crystal, space group, system, method, remark, result
clean Mo(100), -, "recoil ejection of Mo from the surface, kick along the outward normal to the Mo atom, which has 9 Mo-Mo bonds to the surface and is outermost, 0.79 nm² cell at 0 K, one trajectory after a recoil of 6.766 eV", r²SCAN molecular dynamics, -, out-of-plane kinetic energy of the molybdenum atom at 167.36 fs 0.66 eV; out-of-plane kinetic energy of the molybdenum atom at 209.36 fs 0.46 eV; out-of-plane kinetic energy of the molybdenum atom at 269.36 fs 0.32 eV
"gallium zinc oxide (amorphous, 2 Ga per 1 Zn)", -, "O atom (neighbours Ga at 1.84 Å (which has 4 O), Ga at 1.86 Å (5 O), Ga at 1.96 Å (5 O)), defect-free, quenched sample 8, 1 eV broadening, energy scale calibrated to ZnO's measured peak", r²SCAN with half a core hole, such values missed their lab check; a learned potential made the glass, rising-edge energy at 0.25 Mb in the O K-edge absorption spectrum 533.30 eV; normalized first moment of the O K-edge XAS spectrum over 528–548 eV 539.59 eV; photon energy of the 1st of 3 absorption maxima at the oxygen K edge 535.4 eV; O K-edge XAS peak position (peak 2 of 3) 541.1 eV; O K-edge absorption peak energy (3rd of 3 peaks) 543.9 eV
[Ce(C₂O₄)₃(H₂O)₂]3− in water, -, "distorted dodecahedral, doublet, ligand bound by 6 carboxyl O; ligand, in any protonation state: oxalate", ωB97M-V/SMD//B3LYP-D4 with no outer waters, -, orbital energy of the HOMO -8.035 eV; lowest virtual orbital energy ε_L (possibly a diffuse state) 0.708 eV; solvation energy ΔE_solv in implicit solvent -1522.8 kJ mol⁻¹; dipole moment about the center of mass 20.16 D
c-In₂O₃, -, "H–C complex (Hᵢ–C_O), charge 0, spin 1/2, about C1 symmetry, nucleus: In with 5 O at 2.12 to 2.22 Å, 1 H at 2.21 Å and 1 C at 2.48 Å, 2.48 Å from the atom with the most spin", HSE06, this charge is never the stable one, e²Qq/h of ¹¹⁵In 199 MHz; quadrupole asymmetry parameter 0.19; atomic spin population (Voronoi partitioning) 0.028 electrons; local s-channel spin population (PAW-sphere projection) 0.002 electrons; p-orbital spin population in the atom's PAW sphere 0.014 electrons; d contribution to the site's PAW-sphere spin magnetisation 0.011 electrons
reaction NiCp2(g) + CH3CH(CH3)OH(g) → Ni(s) + 2 CpH(g) + CH3C(CH3)O(g), -, -, RPBE//rev-vdW-DF2, "this method missed its lab check, putting depositions too far uphill", reaction energy from total electronic energies -0.36 eV; Gibbs free energy change at 200 °C for gaseous reactants and products each at 1 bar -1.29 eV; Gibbs free energy change at 300 °C for gaseous reactants and products each at 1 bar -1.46 eV; Gibbs free energy change at 400 °C for gaseous reactants and products each at 1 bar -1.62 eV
solid Mg(C13H19N2)2 (C13H19N2 has SMILES CC(C)N=c1cccccc1[N-]C(C)C), -, "molecular crystal, space group P21/c, 4 formula units per primitive cell", rev-vdW-DF2, -, mass per unit volume 1.186 g/cm^3; unique-axis cell parameter 18.117 Å
HfC, Fm-3m, "Al migration by the vacancy mechanism, on C's site, paired with a vacancy of C", r2SCAN, not checked against measurements, "E_b(solute–vacancy), with E_b > 0 for attraction 0.09 eV"
cubic Sc2O3, Ia-3, interstitial Co, DD-RSH-CAM, a lower state may be missing; this method missed its lab check on levels, "zero-phonon energy for hole capture at a centre of charge +1 4.59 eV; relaxation energy for hole capture in charge state +1 1.09 eV; mean energy of the phonons coupled to hole capture by a centre of charge +1 73 meV; Huang–Rhys factor S (lower bound, hole capture, q = +1) 14.8; classical nonradiative hole-trapping barrier (defect charge +1 before capture) 2.82 eV; luminescence band maximum for radiative capture of a hole by the defect with charge +1 3.50 eV"
the reaction Ni(tmeda)Cl* + AlH(CH3)2Cl* → Ni(tmeda)(CH3)Cl* + AlH(CH3)Cl* on Al-terminated Ni2Al3(10-11), -, tmeda: tetramethylethylenediamine, rev-vdW-DF2, "this method missed its lab check; the barrier may be far too high, as the path may not begin at the reactant's lowest pose", "E_TS − E_IS, with the reactants adsorbed separately as the initial state 1.89 eV"
InF₃ (01-12) surface, -, "reaction In(PEt3)* + PEt3(g) → In(PEt3)2* at a top In atom (originally bonded to 6 F), 1.17 nm² cell", HSE06-D3(BJ)//r²SCAN+rVV10, not checked against measurements; a state may be metastable; crowded by its periodic images, ligand uptake energy (negative = exothermic) -0.44 eV
SrF2(111), -, "reaction Sr* + 2 F* + NH3(g) → Sr vacancy + SrF2(NH3)(g) at a top Sr atom (originally bonded to 7 F), 1.29 nm² cell", r²SCAN+rVV10, not checked against measurements, ΔE_rxn per atom removed (overall reaction) 5.93 eV
SiH2Cl adsorbed on Si-terminated tetragonal WSi2(112) precovered with 6.4 Br per nm², -, 1.24 nm² cell, RPBE//rev-vdW-DF2, "the same calculation in rev-vdW-DF2 missed its lab check on clean surfaces; the surface itself rearranges; the layer rearranges into a higher form than its reference, and a lower one may exist; the layer has a lower arrangement that the search missed", "formation energy relative to SiH₄(g), HCl(g) and H₂(g) 0.22 eV; change in adsorption energy relative to the clean surface (positive = weaker binding) 1.42 eV"
reaction SiF₂* → SiF* + F* on Si-terminated ZrSi₂(021) (axes c < a < b), -, -, rev-vdW-DF2, not checked against measurements, Δ_rE for separately adsorbed species -0.26 eV
interstitial H near the interface of pseudomorphic Ge on Si(001), -, "7.3 Å into the Ge from interface 1, bonded to 2 Ge at charge +1, bonded to 1 Ge at charge -1", HSE06, one site in one model, "total spin moment in charge state -1 0.00 μ_B; shortest bond distance from the H atom, to a neighbouring Ge, charge state -1 1.693 Å; IAO charge on the hydrogen atom (q = -1) -0.19 e"
"gallium zinc oxide (amorphous, 1 Ga per 1 Zn)", -, "Ga atom (bonded to 4 O; 3.50 Å from the defect) at an O vacancy holding one H (charge +1; as H on metal; the missing O was bonded to 2 Ga and 1 Zn; nearest metals Ga at 1.5 Å, Ga at 2.1 Å, Zn at 2.3 Å, Ga at 3.3 Å and Ga at 3.4 Å)", LAK on r²SCAN geometries, "such values missed their lab check; a learned potential made the glass; the sign means little, as η is near 1", ⁷¹Ga C_Q 9.7 MHz
"indium zinc oxide (amorphous, 5 In per 1 Zn)", -, "In atom (bonded to 5 O; 3.39 Å from the defect) at an O vacancy holding one H (charge +1; as H on metal; the missing O was bonded to 3 In and 1 Zn; nearest metals In at 2.1 Å, In at 2.2 Å, In at 2.6 Å, Zn at 3.3 Å and In at 3.4 Å)", r2SCAN, "such values missed their lab check, which had only other elements; a learned potential made the glass", ¹¹⁵In nuclear quadrupole coupling constant (C_Q) 266 MHz; η (EFG) 0.72
"(10-10) facet of β-Si₃N₄, bare before replacement of 2 N by 3 O at 3.0 nm⁻²", -, "recoil ejection of Si from the surface, kick along the outward normal to the Si atom, which has 2 Si-N and 2 Si-O bonds to the surface and lies 0.88 Å below the highest atom, 1.32 nm² cell at 0 K", r²SCAN molecular dynamics, not checked against measurements, "estimated residual outward kinetic energy of Si after escape, for a recoil energy of 21.42 eV 0.61 eV; estimated residual outward kinetic energy of Si after escape, for a recoil energy of 24.13 eV 4.09 eV"
gas-phase ion-pair formation e⁻ + As(NHMe)3 → As(NHMe)2⁻ + NHMe⁺ (rearranged) + e⁻, -, -, CCSD(T)//ωB97X-D3(BJ), not checked against measurements, thermochemical threshold E_th(0 K) 7.92 eV
"MFM capacitor at V = 0 (film: Pca21 Hf₀.₅Zr₀.₅O₂ (111), both electrodes: Ru (0001))", -, "6 cation planes thick, ordered alloy, hcp Ru strained to fit the film, abrupt single-domain model, polarization counted from cubic fluorite, with Zn in place of all the outermost cations and 1 O removed for each outermost cation at its top interface, polarized toward the top interface, at the interface that the polarization points away from", r²SCAN+rVV10, not checked against measurements, out-of-plane separation Δz between the film's outermost cations and the electrode's terminating plane 2.90 Å; interface-plane rumpling on the electrode side 0.16 Å; total Bader charge in the interface-side half of the electrode slab 1.52 e/nm²; mean Bader charge q_Bader of the film's outermost O -1.24 e; Δz_max of the film's O beyond its outermost cations 1.00 Å
"amorphous multicomponent oxide with In, Ga and Zn cations in a mole ratio of 2:1:3", -, "O atom (bonded to 3 In and 1 Zn; 2.26 Å from the defect) at an O vacancy (charge +2; the missing O was bonded to 1 In, 1 Ga and 2 Zn; nearest metals Zn at 2.2 Å, Ga at 2.3 Å, Zn at 2.4 Å, In at 2.6 Å and Zn at 3.4 Å)", r2SCAN, such values missed their lab check; a learned potential made the glass, ¹⁷O quadrupolar coupling constant C_Q 2.61 MHz; η (EFG) 0.55
"gallium zinc oxide (amorphous, 5 Ga per 1 Zn)", -, "Ga atom (bonded to 4 O; 1.96 Å from the defect) at an O vacancy (charge +2; the missing O was bonded to 2 Ga and 1 Zn; nearest metals Ga at 2.0 Å, Ga at 2.1 Å, Zn at 2.5 Å, Ga at 3.6 Å and Zn at 3.7 Å)", HSE06 on r²SCAN geometries, "such values missed their lab check; a learned potential made the glass; the sign means little, as η is near 1", ⁷¹Ga C_Q -25.2 MHz
SiO₂/Si₀.₇₅Ge₀.₂₅(001) strained to Si, -, "Si dangling bond (backed by two Si and one Ge, a centre of the Pb family) with added SH near the interface, 0.9 Å into the Si0.75Ge0.25 from interface 1", HISS, "one site in one model; the site was built around H, so may be tight; a lower structure may be missing; its depth differs with its charge; not checked against measurements", "BE relative to a free SH radical (positive = bound), charge state 0 initial and final 2.93 eV; E_bind (> 0 for bound) with respect to free SH•, E_F at VBM(Si₀.₇₅Ge₀.₂₅) 2.93 eV; ΔE_b (positive if bound) vs. free •SH, E_F = (E_VBM + E_CBM)/2 of Si₀.₇₅Ge₀.₂₅ 2.93 eV; SH removal energy to a free SH radical with E_F at the Si₀.₇₅Ge₀.₂₅ conduction-band minimum 2.65 eV"
gaseous SiH2BrI, -, name: bromoiodosilane, binary-encounter-Bethe (BEB) theory on Hartree-Fock orbitals with an ωB97M-V threshold, this method missed its lab check, maximum total electron-impact ionization cross section 13.0 Å²
Bi3SbTe6, R-3m, "interstitial W, an ordered alloy", r²SCAN+rVV10 with HSE06 band edges, "a lower state may be missing; spin-orbit coupling matters here, and is left out; less sure for a partly filled d or f shell; a charge may not be stable; this method missed its lab check", E(2+/3+) - E_VBM 0.34 eV; E_CBM - E(2+/3+) 0.36 eV; E(+/2+) - E_VBM 0.55 eV; E_CBM - E(+/2+) 0.15 eV; E(0/+) - E_VBM 0.62 eV; E_CBM - E(0/+) 0.08 eV